Calculated properties

At the r2SCAN with HSE06 band edges level, Zr substituting for La (Zr_La) in LaHPo (P-6m2, hexagonal) shows a unpaired electrons (charge +1) of 0.00 and a unpaired electrons (charge 0) of 1. According to r2SCAN+rVV10 with HSE06 band edges, Cl on O's site in β-V2O5 (P21/m) (site 2e at 0.68 0.25 0.0) (remark: further charges may be stable) has a unpaired electrons (charge +1) of 0.00 and a unpaired electrons (charge 0) of 1. According to r2SCAN with HSE06 band edges, a vacant Zn site (Va_Zn) in ordered Cd0.8Zn0.2S (R3m, rhombohedral) (remark: further charges may be stable) has a unpaired electrons (charge +2) of 0.00, a unpaired electrons (charge 0) of 0.00, a unpaired electrons (charge -1) of 1 and a unpaired electrons (charge -2) of 0.00. At the r2SCAN with HSE06 band edges level, Si substituting for Ga (Si_Ga) in calcium thiogallate (Fddd, orthorhombic) (Wyck. 32h, x/a = 0.12, y/b = 0.26, z/c = 0.75) shows a unpaired electrons (charge +1) of 0.00, a unpaired electrons (charge 0) of 1 and a unpaired electrons (charge -1) of 0.00.